Simulation summary

r²SCAN gives H in an interstitial position next to a Sc-on-Si substitution in 4H-SiC (4H polytype, charge 0, on the Si site with 4 C at 1.88 to 1.89 Å) (remark: such values missed their lab check) an initial-state C 1s core-level binding energy shift relative to pristine bulk, averaged over 2 atoms at 3.1 Å from the defect center (highest value among 3 inequivalent site types at that distance) of 0.11 eV, a C 1s XPS binding energy shift from the pristine host (initial-state approximation, one atom 3.2 Å away from the defect center) of 0.09 eV, a C 1s XPS binding energy shift from the pristine host (initial-state approximation, one atom 3.3 Å away from the defect center) of 0.12 eV, an initial-state chemical shift of the Si 2p binding energy with respect to the defect-free host, averaged over 2 atoms located 3.7 Å from the center of the defect of 0.15 eV and a Si 2p XPS binding energy shift from the pristine host (initial-state approximation, one atom 3.8 Å away from the defect center) of 0.13 eV.